orthorhombic magnesium nickel manganese oxide Mg₅NiMnO₈ in Immm, #71
functional: r2SCAN+rVV10
magnetic moment per atom: 0.0 μB/atom

Na2AgPb in Cmcm
functional: r2SCAN
crystal density: 5.69 g/cc
energy above the convex hull of competing phases: 46 meV/atom
E_coh per atom: 2.10 eV per atom
total DOS at the Fermi energy: 0.26 per eV per atom

tetragonal Mg₃TeS₂ in P4₂/mnm, #136
functional: r2SCAN
magnetic moment per atom: 0.0 μB/atom

monoclinic MnSO₄·H₂O in C2/c, #15
functional: r2SCAN+U
magnetic moment per atom: 0.0 μB/atom